Within HSEsol, a vacancy–vacancy defect pair (Va_Zn–Va_O) in wurtzite ZnO (P6₃mc) (in its lowest form at each charge) (remark: not checked against measurements) is found to have a relaxation volume of the defect with charge 0 of 8.0 Å^3, a dE_f/dε for biaxial strain in the (001) plane, tension positive, q = 0 of -97 meV/% and a dE_f/dε (uniaxial stress ∥ [100], tensile ε > 0, q = 0) of -27 meV/%.

single Ir atom on freestanding pristine monolayer 1T-ZrS₂ was studied in rev-vdW-DF2 on r2SCAN+rVV10 geometries (remark: the same calculation in r2SCAN+rVV10 missed its lab check), where its adsorption energy at the most stable site, relative to the isolated atom (positive = bound) equals 5.63 eV.

Within CCSD(T)//ωB97X-D3(BJ), the gas-phase dissociative ionization e⁻ + OsMe3 → OsMe2 + CH3⁺ + 2 e⁻ (remark: not checked against measurements) is found to have a 0 K thermochemical threshold energy of 12.38 eV.

Within ωB97M-V//ωB97X-D3(BJ), gaseous InF2(PMe3) (name: difluoro(trimethylphosphine)indium) (remark: not checked against measurements) is found to have an EA_ad of 2.38 eV.

the Ga_Si defect 0.6 Å beneath the Ni-terminated (100) surface of δ-Ni₂Si (axes b < a < c) was studied in r2SCAN+rVV10 on rescaled rev-vdW-DF2 geometries (remark: the same calculation in rev-vdW-DF2 missed its lab check on pure metals), where its E_seg (vs. equivalent site 3.5 Å deep, negative when this site is preferred) equals -0.05 eV.

Within r2SCAN+SOC + Boltzmann transport with a constant mean free path, Ta5Ga3 (I4/mcm) (r2SCAN structure) (remark: the same calculation in r2SCAN missed its lab check; so anisotropic that a polycrystal's value can lie far from the mean) is found to have an apparent carrier concentration from the magnitude of the mean Hall coefficient at 295 K of 1.34 ×10²² cm⁻³ and a Hall-effect mobility at 295 K per nm of carrier mean free path of 1.89 cm2/V·s.

the rupture of the Ge–H bond in GeH₂(GeH₃)-H (a cluster representing germanium) on reaction with OH⁻ in aqueous medium (3 further explicit waters, etchant at 1 mol/L, an alternative to the lowest path found, direct path with no adduct) was studied in LC-ωPBE-D3(BJ)/SMD//B3LYP-D4 (remark: this method missed its lab check; ωB97M-V's barriers for Ge and SiGe are far above those from measured etch rates), where its Gibbs energy of activation at 25 °C taken as the largest increase from the reactants or any preceding minimum equals 142.2 kJ/mol.

Within B2GP-PLYP-D3(BJ)//ωB97X-D3(BJ), gaseous CrBr4 (name: chromium tetrabromide) (remark: not checked against measurements) is found to have an anion vertical detachment energy of 4.46 eV.

A surface Ti atom (bonded to 8 Si, and to Cl of the adsorbate; 0.1 Å above the adsorbate-free surface's top heavy atom; one of 2 alike) beside reacted Cl2 (split into 2 × Cl (on Ti)) on bare C54-TiSi2(001) (coverage 0.64 per nm²) was studied in r2SCAN on r2SCAN+rVV10 geometries (remark: the thin slab distorts; the surface is metastable, as it has a lower form; other products may be lower), where its ground-state q_Bader(Ti) equals 1.40 e and its net Bader charge of the core-ionized titanium atom, core-hole charge included equals 0.99 e.

Ru on a lattice site (Ru_Pt) in fcc Pt was studied in PBEsol (remark: this method missed its lab check), where its change in defect formation energy at -1.5% volumetric strain under hydrostatic deformation equals -48 meV, its change in defect formation energy at +1.5% volumetric strain under hydrostatic deformation equals 46 meV, its formation energy shift under -2% in-plane biaxial strain on (111) equals -17 meV, its formation energy shift under +2% in-plane biaxial strain on (111) equals 77 meV, its change in defect formation energy at -1% strain under uniaxial stress along [100] equals -4 meV and its change in defect formation energy at +1% strain under uniaxial stress along [100] equals 7 meV.

Pca2₁ Hf₀.₅Zr₀.₅O₂ with 6.25% Te on the cation sites (stress-free, one quasi-random Hf15Zr15Te2O64 cell, single domain, axis 1 the long one and 3 along the polarization as counted from fluorite) was studied in r2SCAN+rVV10 (remark: not checked against measurements), where its elastic modulus C44 equals 92 GPa, its elastic modulus C55 equals 94 GPa and its elastic modulus C66 equals 125 GPa.

Within r2SCAN on HSE06 geometries, a vacant Si site (Va_Si) in ZrSiO₄ (I4₁/amd) (charge -3, spin 1/2, about Cs symmetry, nucleus: Zr with 8 O at 2.06 to 2.27 Å, 2.06 Å from the atom with the most spin) (remark: this charge is never the stable one; the isotropic part is numerically unsure by about 3 MHz; the isotropic part lacks core polarization; in a test radical the isotropic part was over 25% off the all-electron value) is found to have an isotropic hyperfine parameter a for zirconium-91 of 2.79 MHz.

Within HSE06, As at the Zr position (As_Zr) in monoclinic ZrO₂ (P2₁/c) (charge 0, spin 1/2, about C1 symmetry, nucleus: Zr with 7 O at 2.04 to 2.27 Å, 3.68 Å from the atom with the most spin) (remark: this charge is never the stable one; the isotropic part is numerically unsure by about 3 MHz; the isotropic part lacks core polarization) is found to have an A(⁹¹Zr) principal value (smallest in magnitude) of -5.01 MHz, a zirconium-91 principal hyperfine coupling (intermediate in magnitude) of -5.30 MHz and a zirconium-91 principal hyperfine coupling (largest in magnitude) of -10.3 MHz.

Mg and Ta co-doped wurtzite AlN (16.7% and 8.33% of cation sites, respectively) ((0001) film at +3% biaxial strain, one quasi-random Al36Mg8Ta4N48 cell, uniform polarization reversal through the layered hexagonal structure) was studied in LDA (remark: not checked against measurements), where its ferroelectric switching barrier equals 87.5 meV per formula unit, its end-point energy difference of the switching path (final minus initial) at fixed dopant arrangement equals 5.7 meV per formula unit and its spontaneous polarisation along c, taken as half the switched charge equals 109.0 μC cm⁻².

An O atom (bonded to 2 In and 1 Ga at 1.85 to 2.14 Å) (the lower in coupling of 2 such) in amorphous InGaZnO₄ (defect-free, quenched sample 4) was studied in r2SCAN with semicore states (remark: such values missed their lab check; a learned potential made the glass), where its ¹⁷O quadrupolar coupling constant C_Q equals -3.69 MHz.

Within r2SCAN-D4//ωB97X-D3(BJ), gaseous SiMe2(NHSiMe3) (name: dimethyl(trimethylsilylamido)silicon) (remark: not checked against measurements) is found to have an ionization energy without geometry relaxation of 6.61 eV, an adiabatic ionisation potential (AIP) of 5.52 eV, a vertical electron affinity EA_v of 0.08 eV, an EA_ad of 0.84 eV and an anion vertical detachment energy of 1.59 eV.

one Mo atom on free-standing monolayer 1H-MoS2 with two S vacancies, one in each face and as close as they can be, at 2% biaxial tension (where it lands, in a periodic sheet of 79 atoms) was studied in r2SCAN+rVV10, where its E_HOMO vs. vacuum level on the side with the atom equals -5.53 eV and its absolute LUMO level on the vacuum scale, atom side equals -4.80 eV.

Within transition-state theory on optB88-vdW//r2SCAN+rVV10, the reaction Hhfac → hfac* + H* (by O-H scission; Hhfac = hexafluoroacetylacetone (enol)) on bare W(110) slab (1.13 nm² cell, gas at 10 Pa) (remark: r2SCAN+rVV10 missed its lab check on sticking probabilities) is found to have a log10(net TOF / s⁻¹) at 150 °C, without competing reactions of 3.9, a log10(net TOF / s⁻¹) at 250 °C, without competing reactions of 4.2, a log10(net TOF / s⁻¹) at 350 °C, without competing reactions of 4.2 and a log10(net TOF / s⁻¹) at 450 °C, without competing reactions of 4.1.

polar orthorhombic (Pca21) HfO2 with La on 6.25% of the cation sites, Gd on 6.25% of the cation sites and compensating vacancies on 3.12% of the O sites (stress-free, one quasi-random Hf28La2Gd2O62 cell) was studied in PBEsol (remark: not checked against measurements), where its BH equals 207 GPa and its shear modulus G (VRH) equals 84 GPa.

Within ωB97M-V/SMD//B3LYP-D4 with no outer waters, the aqueous conversion of [Zn(S2O3)(H2O)5] (octahedral, singlet, ligand bound by 1 S) to [Zn(S2O3)(H2O)4] (trigonal bipyramidal, singlet, ligand bound by 1 S) (balanced by liquid water; ligand, in any protonation state: thiosulfate) (remark: not checked against measurements) is found to have a standard ΔG at 25 °C of 0.8 kJ/mol.

Within LAK on r2SCAN geometries, a Zn atom (bonded to 4 O; 3.31 Å from the defect) at an O vacancy holding two H (charge 0; as two H on metals; the missing O was bonded to 1 In, 1 Ga and 2 Zn; nearest metals Ga at 1.8 Å, Zn at 1.8 Å, Zn at 2.5 Å, In at 2.9 Å and Zn at 3.5 Å) in amorphous In-Ga-Zn oxide (In:Ga:Zn = 1:3:6) (remark: such values missed their lab check; a learned potential made the glass; includes a lasting rearrangement of the glass) is found to have a ⁶⁷Zn quadrupolar coupling constant C_Q of 18.7 MHz.

La,Mo co-doped antipolar orthorhombic Pbca HfO₂ with 6.25% La and 3.12% Mo on the cation sites (stress-free, one quasi-random Hf29La2MoO64 cell) was studied in r2SCAN+rVV10 (remark: not checked against measurements), where its energy above the polar orthorhombic phase (Pca2_1) equals -18.8 meV per formula unit.

the isolated neutral Sr–W diatomic system (lowest electronic state found, relative to the separate atoms) was studied in scalar-relativistic Hartree-Fock (remark: not checked against measurements), where its interaction energy at a separation of 0.35 Å equals 9524.3 eV, its interaction energy at a separation of 0.4 Å equals 6539.9 eV, its interaction energy at a separation of 0.45 Å equals 4612.1 eV, its interaction energy at a separation of 0.5 Å equals 3280.2 eV, its interaction energy at a separation of 0.6 Å equals 1719.4 eV and its interaction energy at a separation of 0.7 Å equals 979.4 eV.

Within rev-vdW-DF2, H atom adsorbed on Rh(111) at a CH₃ precoverage of 7.9 nm⁻² (1.01 nm² cell) (remark: this method missed its lab check on clean surfaces; the search may have missed a lower arrangement of the layer) is found to have a ΔE_form, H₂(g) reference of -0.17 eV and a ΔΔE_ads vs. clean surface (positive = weaker binding) of 0.35 eV.